DFT results

Crystal; Space group; Functional; Result
FrNbSe3; P6_3mc; r2SCAN+rVV10; "average Bader volume of Fr 40.0 Å³; average Bader volume of Nb 13.3 Å³; average Bader volume of Se 34.2 Å³"
Ti4AlC2; Cmcm; DFT (r2SCAN); "average Bader volume of Ti 10.6 Å³; average Bader volume of Al 22.4 Å³; average Bader volume of C 13.9 Å³"
Nb5Ru6Sn; Immm; DFT (r2SCAN); "average Bader volume of Nb 13.3 Å³; average Bader volume of Ru 18.1 Å³; average Bader volume of Sn 15.3 Å³"
FeVCl6; C2/c; r2SCAN+U+rVV10; "average Bader volume of Fe 9.1 Å³; average Bader volume of V 9.2 Å³; average Bader volume of Cl 27.8 Å³"
Ni7CuZn4; P-1; DFT (r2SCAN); "average Bader volume of Ni 11.5 Å³; average Bader volume of Cu 11.0 Å³; average Bader volume of Zn 11.0 Å³"
Cr3SCl7; P3m1; r2SCAN+U+rVV10; "average Bader volume of Cr 9.3 Å³; average Bader volume of S 25.3 Å³; average Bader volume of Cl 26.1 Å³"
TlLuSiS4; P2_12_12_1; DFT (r2SCAN); "average Bader volume of Tl 32.8 Å³; average Bader volume of Lu 14.1 Å³; average Bader volume of Si 5.3 Å³; average Bader volume of S 29.8 Å³"
Mg5NbIr6; Immm; DFT (r2SCAN); "average Bader volume of Mg 4.8 Å³; average Bader volume of Nb 11.6 Å³; average Bader volume of Ir 24.0 Å³"